Simulation summary

Sc4HfCu5 (P4/mmm) by r2SCAN => density of states within about 0.2 eV of the Fermi level 0.771 states/eV per atom